Computed values

Calculations on the reaction O-Hf(C5H5)(NMe2)2* + H2O → O-Hf(NMe2)2(OH)* + CpH (co-reactant's ligand exchange; following O-H* + HfCp(NMe2)3 → O-Hf(C5H5)(NMe2)2* + HNMe2; the grafted Hf is bonded to one O of the surface) on α-cristobalite SiO2(101) terminated by 4.9 non-geminal single silanol groups per nm² (slab model with a 1.63 nm² lateral cell) with transition-state theory on RPBE//r2SCAN+rVV10 (remark: r2SCAN+rVV10 missed its lab check on barriers; a higher saddle may lie on the way) yield a log10 of the rate of crossing the barrier in s⁻¹ (from the gas at 1 Torr, per free site, 100 °C) of -6.5, a log10 of the rate of crossing the barrier in s⁻¹ (from the gas at 1 Torr, per free site, 200 °C) of -4.6, a log10 of the rate of crossing the barrier in s⁻¹ (from the gas at 1 Torr, per free site, 300 °C) of -3.4, a log10 of the rate of crossing the barrier in s⁻¹ (from the gas at 1 Torr, per free site, 400 °C) of -2.5, a log10 of the rate constant of crossing the barrier in s⁻¹ (from the adsorbed state, 100 °C) of 0.7 and a log10 of the rate constant of crossing the barrier in s⁻¹ (from the adsorbed state, 200 °C) of 3.4. Calculations on the gas-phase dissociative electron attachment e⁻ + ZnH(OiPr) → ZnH⁻ + OiPr with CCSD(T)//ωB97X-D3(BJ) (remark: not checked against measurements) yield a thermochemical threshold energy at 0 K of 3.21 eV. With scalar-relativistic CCSD(T), we obtain for a pair of neutral Be and W atoms in vacuum (lowest-energy electronic solution found, vs. two non-interacting atoms) (remark: not checked against measurements; lacks spin-orbit coupling, which matters here) an interaction energy (2.2 Å apart) of -1.119 eV. With HSE06, we obtain for the Cr_Al defect in 2H-AlN (lowest-energy structure taken separately for each charge) (remark: not checked against measurements) a change in formation energy at a hydrostatic volume change of -1.5% (charge 0) of 56 meV, a change in formation energy at a hydrostatic volume change of +1.5% (charge 0) of -54 meV, a change in formation energy at -2% biaxial strain in the (001) plane (charge 0) of 194 meV, a change in formation energy at +2% biaxial strain in the (001) plane (charge 0) of -217 meV, a change in formation energy at -1% strain under uniaxial stress along [100] in the most favourable orientation (charge 0) of 12 meV and a change in formation energy at +1% strain under uniaxial stress along [100] in the most favourable orientation (charge 0) of -66 meV. Calculations on the Ag_Al defect in α-Al2O3 (defect charge -2, Ag in a relaxed off-site position, scattering by free carriers excluded, 1e20 defects per cm³, mean over crystal directions) with HSE06 (partly with r2SCAN force constants) + T-matrix and Boltzmann transport (remark: the same calculation in r2SCAN missed its lab check on dopants that give free carriers; may not be converged in the phonon mesh) yield a lattice thermal conductivity at 300 K (with only the defect's mass change) of 29.4 W/(m K). Calculations on polar o-phase HfO2 with Zr on 75% of cation sites, the dopants occupying neighbouring cation planes one after another, perpendicular to the Pca2_1 c axis (Zr24Hf8O64 supercell, zero stress) with r2SCAN+rVV10 yield a lattice constant a of 5.260 Å, a lattice constant b of 5.050 Å and a lattice constant c of 5.073 Å. With CCSD(T)//ωB97X-D3(BJ), we obtain for the gas-phase ion-pair formation e⁻ + InH2(tBu) → InH(tBu)⁺ + H⁻ + e⁻ (remark: not checked against measurements) a thermochemical threshold energy at 0 K of 8.24 eV. Calculations on gaseous GeBr2⁻ (doublet, anion of: dibromogermylene) with ωB97X-D3(BJ) yield a Hirshfeld charge on the Ge atom of -0.21 e, a Hirshfeld charge on each Br atom of -0.40 e, a Hirshfeld spin population on the Ge atom of 0.85 and a Hirshfeld spin population on each Br atom of 0.08. Calculations on the C_i defect in O3W in No. 14 with HSE06 (remark: this charge state isn't settled) yield a distance from the C atom to its nearest neighbour, O (charge +4) of 1.26 Å and a distance from the C atom to its nearest neighbour, O (charge +3) of 1.26 Å. With LDA on r2SCAN+rVV10 geometries, we obtain for the short-circuited VN/o-HfO2/VN heterostructure (polar Pca2_1 phase, N-terminated electrodes, all layers (111)-oriented) (6 cation layers, rock-salt VN strained to match the film, abrupt interfaces, single domain, polarization referenced to cubic fluorite) (remark: not checked against measurements; the electrode is strained by up to 7.3%; an electrode reconstructed; sensitive to the k-mesh; sensitive to spin) an out-of-plane electric field in the film (negative if it opposes the polarization) of 1.3 MV/cm. With LDA on r2SCAN geometries, we obtain for slip on (110) with slip vector [001] in GaNi in No. 221 (remark: not checked against measurements) a unstable stacking fault energy (also relaxed sideways) of 375 mJ/m². Calculations on a ligand-exchange intermediate for RhCl(PF3)2(g) + AlH3(g) → RhH(PF3)2(g) + AlH2Cl(g) (singlet spin state, old bonds retained alongside the new) with r2SCAN-D4//ωB97X-D3(BJ) (remark: not checked against measurements) yield an enthalpy at 298 K relative to the separated reactants of -239.7 kJ/mol.